With PBEsol+DMFT at 300 K, paramagnetic, with an assumed rate for phonons, we obtain for Sr2MnRuO6 (I4/m, No. 87) (double counting: following, bands: pbesol, kelvin: 300) a ρ (paramagnetic, DMFT, T = 300 K) of 2289 μΩ·cm.